Task: estimate the WC result for Ba5Ca (P4/mmm).
Answer: average DOS within approximately ±0.4 eV of the Fermi level 1.544 states/eV per atom

Q: What does DFT (LDA) give for Cu1 Ir3 Rh1 (No. 8)?
A: The average DOS within approximately ±0.4 eV of the Fermi level is 0.946 states/eV per atom.

Task: estimate the AM05 result for Ba1 Ga1 Zn3 (No. 107).
Answer: average DOS within approximately ±0.4 eV of the Fermi level 0.568 states/eV per atom

Task: estimate the SCAN+rVV10 result for Ag1 Cu1 S1 (No. 12).
Answer: average DOS within approximately ±0.4 eV of the Fermi level 0.151 states/eV per atom

Task: estimate the GFN1-xTB (tight binding) result for Mo1 Se8 Ti1 W2 (No. 25) (strained +1.5% in shear between [010] and [100]) (remark: doubtful: it relaxed to a cell whose proportions differ from the given one's by over 8%).
Answer: average DOS within approximately ±0.4 eV of the Fermi level 0.429 states/eV per atom, strain energy per atom 0.092 meV atom⁻¹ and σ_shear 0.100 GPa

Q: What does WC give for monoclinic Nb6C5 (C2/m)?
A: The average DOS within approximately ±0.4 eV of the Fermi level is 0.359 states/eV per atom.

Task: estimate the rev-vdW-DF2 result for silicon diselenide (SiSe2) (No. 205).
Answer: average DOS within approximately ±0.4 eV of the Fermi level 0.450 states/eV per atom and total energy with respect to the I-42d structure 372.3 meV atom⁻¹

Q: What does OFR2 give for MgCu4P2 (P42/mnm)?
A: The average DOS within approximately ±0.4 eV of the Fermi level is 0.159 states/eV per atom.

Task: estimate the HSEsol result for RhPdZnIn (Cmm2).
Answer: average DOS within approximately ±0.4 eV of the Fermi level 0.243 states/eV per atom

Task: estimate the WC result for B5 C1 Zr6 (No. 123) (at the lattice parameters of Zr6CN5).
Answer: average DOS within approximately ±0.4 eV of the Fermi level 0.478 states/eV per atom

Task: estimate the optPBE-vdW result for HfZrNiGa3 (R3m).
Answer: average DOS within approximately ±0.4 eV of the Fermi level 0.803 states/eV per atom and formation energy referenced to the R-3m phases of Hf2NiGa3 and Zr2NiGa3 1.371 meV atom⁻¹

Task: estimate the r2SCAN+SOC result for In2AlGaN3Sb (Pm).
Answer: average DOS within approximately ±0.4 eV of the Fermi level 0.119 states/eV per atom